Simulation summary

Q: What does r²SCAN on r²SCAN+rVV10 geometries give for a C atom (bonded to 2 H, C and S) of intact adsorbed BuSH on bare anatase TiO2(101) (coverage 0.86 per nm²)?
A: The ground-state partial charge on C from Bader analysis is -0.03 e, the C Bader charge (core-hole state, incl. hole charge) is -1.07 e and the adsorbate Bader electron gain in the core-hole state (overstates charge transfer) is 0.13.

Q: What does PBEsol give for S diffusion along the coincidence interface of Ir(111) with Al-terminated α-Al2O3(0001) (matched at 3:1 surface cells, rotated by 30°, Al2O3 strained by -1.1% and -1.1%) (remark: the same calculation in r2SCAN missed its lab check; an idealized interface; the cell's two interfaces act on each other across the thin layer)?
A: The segregation energy from the energetically most favorable site in bulk iridium (negative if exothermic) is -1.49 eV.

Q: What does HSE06 on r²SCAN geometries give for an O atom (bonded to 2 In and 1 Ga at 1.84 to 2.22 Å) in amorphous In-Ga-Zn oxide (In:Ga:Zn = 3:2:1) (defect-free, quenched sample 6) (remark: such values missed their lab check; a learned potential made the glass)?
A: The ¹⁷O C_Q is 5.75 MHz.

Q: What does r2SCAN give for amorphous Ni50Zr50 with one added Pd atom (relaxed from the largest voids, mean over sites) (remark: a learned potential made the glass)?
A: The Bader charge of Pd at its equilibrium site is -1.28 e, the volume assigned to palladium at rest by Bader partitioning of the charge density is 20.9 Å3, the μ(Pd) at the equilibrium site is 0 μ_B and the shortest interatomic distance from Pd after relaxation is 2.54 Å.

Task: estimate the r²SCAN ΔSCF on r²SCAN+rVV10 geometries result for a C atom (bonded to H, 2 C and Ru; one of 7 alike) of intact adsorbed Ru(EtCp)2 on (2×2)-O_fcc/Ir(111) at θ_O = 0.25 (coverage 0.98 per nm²) (remark: not checked against measurements; partly dissociated, with a bond stretched by over 18%; the hole is probably overscreened in this small cell).
Answer: core-level C 1s binding-energy shift (relative to C bonded to H, 2 C and Ru in gaseous Ru(EtCp)2, a mean over 7 such atoms, after adding the adsorbate-free surface's work function) 0.90 eV and final-state (screening) part of the C 1s shift (relative to C bonded to H, 2 C and Ru in gaseous Ru(EtCp)2, a mean over 7 such atoms, after adding the adsorbate-free surface's work function) -1.35 eV

Q: What does PBEsol on r²SCAN+rVV10 geometries give for an MFM capacitor at V = 0 (film: Pca21 Hf0.5Zr0.5O2 (001), both electrodes: Cu (110)) (8 cation planes thick, ordered alloy, fcc Cu strained to fit the film, abrupt single-domain model, polarization counted from cubic fluorite) (remark: the same calculation in HSE06 missed its lab check)?
A: The φBn at the interface where P points from the film into the electrode is 1.98 eV and the hole Schottky barrier height with polarization pointing toward the interface is 2.05 eV.

Task: estimate the PBEsol ΔSCF on HSE06 geometries result for an O atom (bonded to 3 Si at 1.76 to 1.81 Å; 4.7 Å from the defect's centre; 5.7 Å into the amorphous SiO2 from the other interface) at an O vacancy (charge +2; 3.0 Å into the amorphous SiO2 from the interface) in a stack of amorphous SiO2 on amorphous InGaZnO4 (remark: atoms' shifts narrowly missed their lab check; one small model of the interface; includes a wider rearrangement of the stack; atoms move off their sites; not converged with the cell's size).
Answer: defect-induced shift in the O 1s binding energy of the same atom 2.87 eV and O 1s chemical shift due to initial-state effects, relative to the same atom in the defect-free system 3.20 eV

Task: estimate the r2SCAN result for Si on C's site at the Si core of the Frank partial of vacancy type in SiC (P63mc) (4H polytype, Burgers vector 1/4[0001], line along ⟨11-20⟩, fault plane (0001), lowest core structure found, one defect per 12.3 Å of line).
Answer: nearest-neighbor distance of Si in bulk, q = 0 2.15 Å, Lowdin charge of Si, bulk defect in charge state 0 -0.21 e and bulk defect relaxation volume (q = 0) 15.7 Å3